rev-vdW-DF2 gives the splitting of an adsorbed C2H4 molecule into 2 CH2 adspecies on Si/Ti-terminated Ti5Si3(0001) (remark: the program warned about an electronic state) a dTS(C–C) of the breaking bond of 2.28 angstrom, a magnitude of the imaginary vibrational wavenumber at the saddle point, slab kept rigid of 391 cm-1, a net Bader charge of the adsorbate at the transition state of -1.54 e and a ZPE(TS) − ZPE(reactant state) of -0.11 eV. rev-vdW-DF2 predicts that the reaction CHCHC* → CHC* + CH* on Ru/Si-terminated CsCl-type RuSi(110) has a dTS(C–C) of the breaking bond of 2.09 angstrom, a magnitude of the imaginary vibrational wavenumber at the saddle point, slab kept rigid of 441 cm-1, a net Bader charge of the adsorbate at the transition state of -1.98 e and a ZPE(TS) − ZPE(reactant state) of -0.12 eV. rev-vdW-DF2 predicts that the reaction CHCHCHCHC* → CHCHCHCH* + C* on Si-terminated tetragonal MoSi2(112) (remark: the barrier may be too low, as DFT didn't follow the whole path; the saddle is mainly another motion than the bond's breaking) has a dTS(C–C) of the breaking bond of 2.89 angstrom, a magnitude of the imaginary vibrational wavenumber at the saddle point, slab kept rigid of 63 cm-1, a net Bader charge of the adsorbate at the transition state of -3.50 e and a ZPE(TS) − ZPE(reactant state) of -0.07 eV. rev-vdW-DF2 predicts that the reaction cyclo[CCCHCHCHCH]* → CHCHCHCHCC* on Mo/N-terminated β-Mo2N(001) has a dTS(C–C) of the breaking bond of 2.13 angstrom, a magnitude of the imaginary vibrational wavenumber at the saddle point, slab kept rigid of 341 cm-1, a net Bader charge of the adsorbate at the transition state of -1.40 e and a ZPE(TS) − ZPE(reactant state) of -0.10 eV. rev-vdW-DF2 predicts that the formation of cyclo[CCCHCHCHCH]* and CHC* from cyclo[C(CCH)CCHCHCHCH]* on the Ru(10-15) facet has a dTS(C–C) of the breaking bond of 2.10 angstrom, a magnitude of the imaginary vibrational wavenumber at the saddle point, slab kept rigid of 224 cm-1, a net Bader charge of the adsorbate at the transition state of -1.33 e and a ZPE(TS) − ZPE(reactant state) of -0.06 eV. rev-vdW-DF2 predicts that cleavage of CH2CH* into CH2* and CH* on γ-TiAl(110) terminated by Al has a dTS(C–C) of the breaking bond of 2.13 angstrom, a magnitude of the imaginary vibrational wavenumber at the saddle point, slab kept rigid of 447 cm-1, a net Bader charge of the adsorbate at the transition state of -2.53 e and a ZPE(TS) − ZPE(reactant state) of -0.09 eV. rev-vdW-DF2 gives ring-opening reaction of cyclo[C(O)CCCHCHCHCHCH]* to adsorbed CCCHCHCHCHCHCO over Cu(111) (remark: a lower path, on which other bonds change too, may exist) a dTS(C–C) of the breaking bond of 2.12 angstrom, a magnitude of the imaginary vibrational wavenumber at the saddle point, slab kept rigid of 408 cm-1, a net Bader charge of the adsorbate at the transition state of -1.15 e and a ZPE(TS) − ZPE(reactant state) of -0.07 eV. rev-vdW-DF2 gives the reaction CC(O)CC(C)O* → CC(C)O* + CCO* on Mo(321) a dTS(C–C) of the breaking bond of 2.17 angstrom, a magnitude of the imaginary vibrational wavenumber at the saddle point, slab kept rigid of 311 cm-1, a net Bader charge of the adsorbate at the transition state of -3.74 e and a ZPE(TS) − ZPE(reactant state) of -0.11 eV. rev-vdW-DF2 predicts that CCHCHCHCHC* → CHCHCHCHC* + C* on Ir(111) has a dTS(C–C) of the breaking bond of 2.23 angstrom, a magnitude of the imaginary vibrational wavenumber at the saddle point, slab kept rigid of 122 cm-1, a net Bader charge of the adsorbate at the transition state of -0.76 e and a ZPE(TS) − ZPE(reactant state) of -0.06 eV. rev-vdW-DF2 predicts that the surface reaction CHCC(ad) → CH(ad) + C2(ad) on Si-terminated TiSi2(021) (C49 phase, axis order a < c < b) has a dTS(C–C) of the breaking bond of 2.12 angstrom, a magnitude of the imaginary vibrational wavenumber at the saddle point, slab kept rigid of 337 cm-1, a net Bader charge of the adsorbate at the transition state of -3.16 e and a ZPE(TS) − ZPE(reactant state) of -0.09 eV. rev-vdW-DF2 predicts that the surface reaction CCN_ads → CN_ads + C_ads at the Al/Sc-terminated (111) surface of Al3Sc has a dTS(C–C) of the breaking bond of 2.04 angstrom, a magnitude of the imaginary vibrational wavenumber at the saddle point, slab kept rigid of 277 cm-1, a net Bader charge of the adsorbate at the transition state of -3.75 e and a ZPE(TS) − ZPE(reactant state) of -0.07 eV. rev-vdW-DF2 gives CHCHCHCO(a) → CHCHCH(a) + CO(a) on the rhodium (211) surface a dTS(C–C) of the breaking bond of 1.74 angstrom, a magnitude of the imaginary vibrational wavenumber at the saddle point, slab kept rigid of 358 cm-1, a net Bader charge of the adsorbate at the transition state of -0.45 e and a ZPE(TS) − ZPE(reactant state) of -0.07 eV. rev-vdW-DF2 gives the reaction chain-C6* → CCCC* + C2* on Si-terminated IrSi(011) (axes b < a < c) (chain-C6: a chain of bare carbon atoms) a dTS(C–C) of the breaking bond of 2.20 angstrom, a magnitude of the imaginary vibrational wavenumber at the saddle point, slab kept rigid of 342 cm-1, a net Bader charge of the adsorbate at the transition state of -2.68 e and a ZPE(TS) − ZPE(reactant state) of -0.10 eV. rev-vdW-DF2 predicts that CHCCH* → CHC* + CH* on N/Ti-terminated TiN(100) has a dTS(C–C) of the breaking bond of 1.99 angstrom, a magnitude of the imaginary vibrational wavenumber at the saddle point, slab kept rigid of 333 cm-1, a net Bader charge of the adsorbate at the transition state of -0.43 e and a ZPE(TS) − ZPE(reactant state) of -0.02 eV. rev-vdW-DF2 gives the elementary step CH3CCHCCH* + * → CH3CCH* + CHC* on Si-terminated NiSi2(111) a dTS(C–C) of the breaking bond of 2.22 angstrom, a magnitude of the imaginary vibrational wavenumber at the saddle point, slab kept rigid of 348 cm-1, a net Bader charge of the adsorbate at the transition state of -2.68 e and a ZPE(TS) − ZPE(reactant state) of -0.11 eV. rev-vdW-DF2 predicts that the elementary step CCHCHCC* + * → CHCHC* + C2* on Al-terminated RuAl(100) has a dTS(C–C) of the breaking bond of 2.45 angstrom, a magnitude of the imaginary vibrational wavenumber at the saddle point, slab kept rigid of 232 cm-1, a net Bader charge of the adsorbate at the transition state of -4.10 e and a ZPE(TS) − ZPE(reactant state) of -0.08 eV.